Relaxed structures from a DFT study of interstitial Ru in MgZn7Se8 (F-43m)

They can include metastable forms and reference structures, such as a clean host or a free molecule. Learned potentials proposed many of the starting structures, and made any amorphous part.

A periodic cell (Mg4RuSe32Zn28, charge +3, net moment 1 μB), relaxed in DD-RSH-CAM:
65
Lattice="0 11.4043 0 -11.4043 0 0 0 0 11.4043" pbc="T T T"
Zn -5.734 0.043 0.049
Mg -0.025 0.035 0.023
Zn -8.532 2.824 0.047
Zn -2.851 2.844 0.024
Zn -0.048 5.729 0.048
Zn -8.607 8.594 0.013
Zn -2.825 8.537 0.051
Se -4.287 1.436 1.433
Se -1.435 4.282 1.433
Se -9.956 7.129 1.439
Se -7.129 9.947 1.434
Se -9.957 1.466 1.46
Se -7.152 4.294 1.456
Se -4.292 7.159 1.458
Se -1.459 9.965 1.454
Zn -2.845 0.026 2.843
Zn -8.522 0.054 2.813
Zn -5.731 2.826 2.825
Zn -0.027 2.844 2.849
Zn -2.821 5.736 2.819
Zn -0.057 8.534 2.817
Zn -8.6 5.657 2.872
Zn -5.67 8.587 2.882
Se -4.182 4.194 4.176
Se -4.245 9.98 4.246
Se -10.099 10.113 4.155
Se -1.437 1.437 4.285
Se -7.149 1.454 4.292
Se -9.982 4.246 4.258
Se -1.457 7.157 4.29
Se -7.144 7.138 4.452
Zn -5.527 5.52 5.536
Zn -8.779 8.737 5.466
Zn -0.053 0.045 5.733
Zn -2.83 2.828 5.728
Zn -8.602 2.853 5.665
Mg -11.379 5.705 5.699
Zn -2.875 8.591 5.668
Mg -5.698 11.37 5.699
Se -9.952 1.424 7.135
Se -4.293 1.457 7.148
Se -1.456 4.293 7.149
Se -7.133 4.44 7.126
Se -4.438 7.136 7.136
Ru -7.144 7.158 7.138
Se -1.431 9.948 7.13
Se -9.781 7.177 7.154
Se -7.167 9.759 7.157
Zn -2.816 0.052 8.522
Zn -0.049 2.822 8.528
Zn -5.668 2.857 8.598
Zn -2.867 5.657 8.6
Zn -0.006 8.591 8.603
Zn -8.604 11.392 8.604
Zn -8.733 5.488 8.737
Zn -5.47 8.718 8.768
Se -7.164 7.176 9.786
Se -7.137 1.426 9.951
Se -1.463 1.466 9.955
Se -4.26 4.249 9.979
Se -1.438 7.131 9.957
Se -9.982 9.97 9.983
Se -10.096 4.176 10.09
Se -4.166 10.109 10.088
Mg -5.701 5.707 11.38

A periodic cell (Mg4RuSe32Zn28, charge +2), relaxed in DD-RSH-CAM:
65
Lattice="0 11.4043 0 -11.4043 0 0 0 0 11.4043" pbc="T T T"
Zn -5.732 0.034 0.037
Mg -0.023 0.028 0.021
Zn -8.532 2.826 0.041
Zn -2.856 2.849 0.022
Zn -0.039 5.731 0.038
Zn -2.828 8.535 0.043
Se -4.287 1.433 1.434
Se -1.435 4.284 1.432
Se -9.955 7.133 1.432
Se -7.133 9.951 1.428
Se -9.96 1.463 1.461
Se -7.153 4.293 1.455
Se -4.291 7.159 1.459
Se -1.46 9.963 1.458
Zn -8.53 0.04 2.823
Zn -5.732 2.832 2.831
Zn -2.83 5.735 2.828
Zn -0.043 8.535 2.827
Zn -2.854 0.017 2.852
Zn -0.025 2.849 2.854
Zn -8.584 5.679 2.882
Zn -5.693 8.575 2.89
Se -4.198 4.206 4.196
Se -10.072 10.08 4.184
Se -1.437 1.433 4.286
Se -7.155 1.458 4.288
Se -9.98 4.251 4.256
Se -1.46 7.159 4.289
Se -4.257 9.976 4.255
Se -7.14 7.131 4.415
Zn -8.72 8.712 5.524
Zn -5.56 5.554 5.556
Zn -0.039 0.034 5.73
Zn -2.833 2.832 5.731
Zn -8.583 2.877 5.686
Mg -11.373 5.717 5.709
Zn -2.892 8.575 5.69
Mg -5.715 11.372 5.714
Se -9.954 1.428 7.134
Se -7.131 4.412 7.128
Ru -7.148 7.144 7.145
Se -4.416 7.13 7.137
Se -1.431 9.952 7.131
Se -4.291 1.459 7.153
Se -1.457 4.293 7.152
Se -9.812 7.166 7.158
Se -7.164 9.808 7.163
Zn -2.826 0.041 8.528
Zn -0.042 2.827 8.53
Zn -5.689 2.879 8.581
Zn -2.884 5.68 8.582
Zn -11.389 8.575 8.581
Zn -8.581 11.378 8.579
Zn -8.71 5.52 8.708
Zn -5.523 8.711 8.717
Se -7.16 7.167 9.81
Se -7.136 1.428 9.953
Se -1.463 1.464 9.957
Se -4.258 4.252 9.978
Se -1.434 7.133 9.954
Se -9.979 9.973 9.977
Se -10.076 4.189 10.075
Se -4.185 10.08 10.07
Mg -5.712 5.717 11.372
Zn -8.583 8.575 11.386

A periodic cell (Mg4RuSe32Zn28, charge +1, net moment 1 μB), relaxed in DD-RSH-CAM:
65
Lattice="0 11.4043 0 -11.4043 0 0 0 0 11.4043" pbc="T T T"
Zn -5.729 0.023 0.023
Mg -0.014 0.021 0.013
Zn -8.537 2.838 0.031
Zn -2.859 2.854 0.017
Zn -0.008 5.725 0.055
Zn -2.868 8.546 0.055
Se -4.287 1.433 1.432
Se -1.435 4.283 1.435
Se -9.921 7.135 1.429
Se -7.133 9.963 1.433
Se -9.959 1.462 1.461
Se -7.151 4.283 1.456
Se -4.325 7.16 1.46
Se -1.461 9.968 1.452
Zn -8.535 0.031 2.84
Zn -5.725 2.843 2.845
Zn -2.864 5.727 2.814
Zn -0.003 8.552 2.801
Zn -2.858 0.012 2.855
Zn -0.019 2.852 2.858
Zn -8.552 5.692 2.902
Zn -5.72 8.569 2.915
Se -4.226 4.236 4.229
Se -1.45 7.165 4.208
Se -10.044 10.05 4.218
Se -1.436 1.433 4.283
Se -7.153 1.46 4.284
Se -9.976 4.256 4.259
Se -4.245 9.966 4.263
Se -7.14 7.129 4.408
Zn -8.778 8.611 5.627
Zn -0.005 0.053 5.724
Zn -2.868 2.812 5.724
Zn -8.552 2.904 5.702
Zn -5.509 5.65 5.656
Mg -0.065 5.68 5.675
Zn -2.791 8.594 5.67
Mg -5.735 11.352 5.715
Se -9.921 1.429 7.135
Se -7.134 4.411 7.133
Ru -7.167 7.134 7.141
Se -4.158 7.132 7.126
Se -1.433 10.032 7.134
Se -4.328 1.46 7.157
Se -1.452 4.212 7.157
Se -10.079 7.159 7.163
Se -7.165 9.815 7.16
Zn -2.867 0.057 8.542
Zn -0.005 2.805 8.546
Zn -5.718 2.911 8.575
Zn -8.773 5.633 8.625
Zn -2.794 5.67 8.591
Zn -5.485 8.606 8.609
Zn -0.074 8.594 8.596
Zn -8.551 11.352 8.571
Se -7.159 7.165 9.823
Se -7.136 1.431 9.961
Se -1.464 1.46 9.963
Se -10.048 4.22 10.049
Se -4.244 4.263 9.966
Se -1.437 7.135 10.029
Se -9.982 9.962 9.966
Se -4.227 10.042 10.034
Mg -5.73 5.716 11.354
Zn -8.55 8.569 11.361

A periodic cell (Mg4RuSe32Zn28, net moment 2 μB), relaxed in DD-RSH-CAM:
65
Lattice="0 11.4043 0 -11.4043 0 0 0 0 11.4043" pbc="T T T"
Zn -8.561 2.847 0.002
Zn -2.854 8.55 -0.001
Se -9.962 1.444 1.44
Se -4.238 1.39 1.385
Se -7.15 4.251 1.424
Se -1.426 4.278 1.419
Se -10.008 7.16 1.389
Se -4.251 7.157 1.448
Se -7.128 9.979 1.417
Se -1.447 9.954 1.439
Zn -5.634 2.776 2.782
Zn -0.002 2.846 2.841
Zn -2.856 5.702 2.846
Zn -8.614 5.771 2.79
Zn -5.699 8.56 2.845
Zn -8.564 11.399 2.839
Zn -0.013 8.561 2.855
Zn -2.833 11.392 2.856
Se -7.156 1.416 4.246
Se -9.976 4.246 4.248
Se -1.45 7.152 4.246
Se -4.244 9.956 4.247
Se -1.426 1.427 4.273
Ru -7.132 4.255 4.281
Se -4.254 4.273 4.275
Se -7.128 7.159 4.275
Se -9.984 9.978 4.271
Mg -5.691 0.002 5.701
Zn -2.851 2.849 5.707
Mg -11.397 5.709 5.698
Zn -8.558 8.562 5.706
Zn -2.839 8.56 5.69
Zn -0.015 11.392 5.688
Zn -8.62 2.776 5.773
Zn -5.645 5.768 5.764
Se -1.445 4.258 7.148
Se -7.146 9.959 7.15
Se -1.426 9.977 7.126
Se -10.015 1.387 7.162
Se -4.248 1.45 7.155
Se -7.129 4.274 7.152
Se -9.955 7.159 7.151
Se -4.244 7.16 7.154
Zn -2.854 11.399 8.55
Zn -5.697 2.849 8.555
Zn -0.013 2.863 8.562
Zn -8.559 5.705 8.55
Zn -2.839 5.694 8.559
Zn -5.711 8.562 8.56
Zn -0.003 8.55 8.55
Zn -8.54 11.392 8.566
Se -1.452 1.446 9.946
Se -7.151 7.152 9.95
Se -9.955 9.95 9.948
Se -7.127 1.428 9.977
Se -9.98 4.277 9.975
Se -4.246 4.255 9.951
Se -1.426 7.131 9.976
Se -4.273 9.976 9.975
Zn -2.837 2.86 11.389
Mg -5.696 5.707 11.401
Zn -0.011 5.692 11.391
Zn -8.543 8.56 11.39
Zn -5.712 11.393 11.388
Mg 0 11.402 11.392

A periodic cell (Mg4RuSe32Zn28, charge -1, net moment 1 μB), relaxed in DD-RSH-CAM:
65
Lattice="0 11.4043 0 -11.4043 0 0 0 0 11.4043" pbc="T T T"
Zn -11.36 5.797 0.046
Zn -8.69 8.491 0.029
Se -7.183 9.972 1.348
Se -4.279 1.383 1.351
Se -10.008 1.454 1.39
Se -7.209 4.272 1.388
Se -1.444 4.31 1.356
Se -4.307 7.21 1.391
Se -1.466 9.961 1.405
Se -9.901 7.032 1.511
Zn -5.776 2.797 2.696
Zn -2.855 5.785 2.736
Zn -11.388 8.487 2.722
Zn -2.844 0.021 2.813
Zn -0.033 2.881 2.786
Zn -5.735 8.63 2.808
Zn -8.647 11.344 2.76
Zn -7.602 4.903 3.799
Se -4.106 4.132 4.031
Se -7.221 1.346 4.18
Se -1.407 1.424 4.232
Se -10.019 4.298 4.161
Se -1.49 7.19 4.201
Se -10.056 9.969 4.218
Se -4.258 10.006 4.214
Se -7.109 7.302 4.301
Ru -6.088 3.603 5.331
Zn -8.699 2.837 5.603
Mg -0.016 5.736 5.629
Zn -2.858 8.607 5.649
Mg -5.716 0.032 5.676
Zn -2.81 2.868 5.658
Zn -8.596 8.639 5.672
Zn -0.02 11.4 5.659
Zn -5.656 5.925 5.78
Se -10.031 1.404 7.103
Se -4.281 1.512 7.117
Se -1.456 4.298 7.114
Se -10.014 7.22 7.095
Se -7.181 10.013 7.139
Se -1.46 10.02 7.097
Se -4.22 7.243 7.187
Se -7.369 4.153 7.317
Zn -8.588 0.031 8.547
Zn -2.888 0.039 8.518
Zn -0.015 2.884 8.508
Zn -0.054 8.59 8.53
Zn -5.74 2.869 8.589
Zn -2.846 5.714 8.551
Zn -8.678 5.806 8.564
Zn -5.761 8.608 8.55
Se -1.484 1.491 9.905
Se -4.276 4.292 9.939
Se -7.201 7.195 9.927
Se -9.987 9.962 9.925
Se -4.299 10.01 9.938
Se -7.165 1.424 9.989
Se -10.042 4.31 9.961
Se -1.431 7.148 9.97
Mg -0.05 0.013 11.34
Zn -8.608 2.881 11.372
Zn -2.884 2.878 11.38
Mg -5.764 5.726 11.379
Zn -2.873 8.582 11.357
Zn -5.744 11.391 11.375

A periodic cell (Mg4RuSe32Zn28, charge -2), relaxed in DD-RSH-CAM:
65
Lattice="0 11.4043 0 -11.4043 0 0 0 0 11.4043" pbc="T T T"
Zn -5.734 0.013 0
Zn -2.898 2.877 -0.001
Zn -11.361 5.781 0.039
Zn -8.693 8.481 0.006
Se -7.184 9.952 1.315
Se -4.318 1.43 1.398
Se -10.024 1.462 1.357
Se -7.221 4.271 1.386
Se -1.456 4.323 1.359
Se -4.313 7.206 1.403
Se -1.482 9.97 1.402
Se -9.92 7.044 1.498
Zn -0.013 8.476 2.719
Zn -8.694 11.302 2.7
Zn -2.864 0.045 2.808
Zn -5.859 2.817 2.84
Zn -0.042 2.885 2.78
Zn -2.9 5.756 2.783
Zn -5.744 8.643 2.815
Zn -7.574 4.907 3.845
Se -7.27 1.216 4.135
Se -4.08 4.107 4.081
Se -10.03 4.286 4.147
Se -1.395 1.41 4.229
Se -1.497 7.179 4.208
Se -10.085 9.951 4.202
Se -4.253 10.015 4.22
Se -7.107 7.335 4.307
Ru -6.106 3.6 5.339
Zn -8.588 2.814 5.514
Mg -11.403 5.726 5.622
Zn -0.003 -0.001 5.661
Mg -5.717 0.066 5.673
Zn -2.777 2.868 5.666
Zn -2.859 8.606 5.652
Zn -8.588 8.665 5.659
Zn -5.662 5.881 5.799
Se -10.008 1.425 7.067
Se -4.263 1.517 7.12
Se -1.438 4.308 7.13
Se -9.999 7.227 7.085
Se -7.172 10.03 7.145
Se -1.454 10.023 7.099
Se -4.229 7.261 7.191
Se -7.404 4.066 7.354
Zn -2.88 0.047 8.521
Zn -8.589 0.058 8.534
Zn -11.378 2.891 8.5
Zn -2.854 5.726 8.542
Zn -8.608 5.801 8.508
Zn -0.048 8.582 8.523
Zn -5.728 2.877 8.582
Zn -5.751 8.63 8.56
Se -1.481 1.513 9.902
Se -10.022 4.338 9.945
Se -4.266 4.298 9.942
Se -7.187 7.199 9.924
Se -9.987 9.97 9.911
Se -7.152 1.417 9.993
Se -1.432 7.152 9.969
Se -4.29 10.028 9.956
Mg -0.065 0.01 11.325
Zn -8.595 2.897 11.352
Mg -5.772 5.712 11.39
Zn -2.881 8.572 11.363

A periodic cell (Mg4RuSe32Zn28, charge +1, net moment 1 μB), relaxed in HSE06:
65
Lattice="0 11.4043 0 -11.4043 0 0 0 0 11.4043" pbc="T T T"
Mg -0.013 0.015 0.017
Zn -2.856 2.856 0.014
Zn -0.024 5.728 0.024
Zn -2.842 8.535 0.03
Zn -5.725 0.005 0.054
Zn -8.542 2.867 0.056
Se -4.28 1.437 1.433
Se -1.431 4.284 1.432
Se -9.961 7.138 1.429
Se -7.135 9.924 1.427
Se -9.956 1.469 1.464
Se -7.158 4.321 1.463
Se -4.277 7.161 1.469
Se -1.465 9.953 1.464
Zn -8.546 0.002 2.808
Zn -5.724 2.865 2.816
Zn -2.845 5.723 2.843
Zn -0.029 8.536 2.84
Zn -2.856 0.014 2.854
Zn -0.016 2.855 2.857
Zn -8.582 5.708 2.905
Zn -5.701 8.553 2.905
Se -7.167 1.459 4.203
Se -4.236 4.236 4.237
Se -10.038 10.042 4.223
Se -1.435 1.436 4.281
Se -9.961 4.236 4.26
Se -1.468 7.163 4.273
Se -4.252 9.968 4.252
Se -7.143 7.134 4.399
Zn -8.615 8.775 5.64
Zn -0.052 0.006 5.723
Mg -5.673 0.072 5.675
Zn -8.595 2.787 5.671
Zn -2.817 2.864 5.727
Zn -5.669 5.512 5.663
Mg -11.359 5.732 5.707
Zn -2.904 8.552 5.697
Se -10.028 1.435 7.136
Se -7.134 4.148 7.133
Se -4.398 7.137 7.139
Ru -7.141 7.172 7.138
Se -1.427 9.925 7.132
Se -4.202 1.457 7.171
Se -1.463 4.319 7.162
Se -9.825 7.169 7.162
Se -7.163 10.089 7.166
Zn -2.803 0.001 8.55
Zn -0.054 2.866 8.545
Zn -8.598 0.073 8.597
Zn -5.672 2.787 8.596
Zn -8.602 5.491 8.6
Zn -2.908 5.71 8.578
Zn -11.363 8.553 8.573
Zn -5.633 8.776 8.609
Se -7.16 7.174 9.819
Se -7.136 1.433 10.028
Se -1.461 1.469 9.96
Se -10.031 4.232 10.034
Se -4.259 4.238 9.961
Se -1.431 7.136 9.962
Se -9.958 9.973 9.957
Se -4.222 10.044 10.04
Mg -5.709 5.735 11.355
Zn -8.573 8.553 11.357
